Computed values

Compound  Space group  Method  Average Ni-site bond length (3 nearest neighbors) [Å]
NiOPdSe  Cm  DFT-LDA  1.992